First-principles data

Crystal	Symmetry	System	Theory	Remark	Result
Ge5Si9	R3m, No. 160	+1.5% uniaxial strain along [0001]	Tersoff (force field)	-	V/N 21.1 Å3/atom
LiAgF4	P2_1/c, No. 14	+1.5% uniaxial strain along [100]	r2SCAN meta-GGA	doubtful	conduction-band effective mass 3.55 m₀
PdPtTe2	P-3m1	-	r2SCAN meta-GGA	-	V/N 21.9 Å3/atom
ZnSnN2	R-3m, No. 166	on the lattice of ZnGeN2	DFT-LDA	-	bulk modulus B0 379 GPa